Computed values

| compound | space group | case | theory | calculated smallest direct gap [eV] |
|---|---|---|---|---|
| GaAlCs$_2$S$_4$ | No. 5 | +2.4% (001) biaxial strain | GW (G₀W₀@PBEsol) | 4.889 |